r²SCAN run on AgDyEuS3 (C2/m, no. 12) finished: volume per atom = 22.6 Å³ per atom
r2SCAN+U run on WInO4 (Cmmm, no. 65) finished: magnetic moment = 0.17 Bohr magnetons per atom
r2SCAN+rVV10 run on MgDyKBr6 (P-31c, no. 163) finished: m* of holes parallel to the (001) plane = 8.2 mₑ, m*_h,∥c = 2.3 mₑ
r2SCAN+U run on NaNiRhCl6 (P-31c) finished: electron effective mass in the ab plane = 12 mₑ, electron effective mass along [001] = 16 mₑ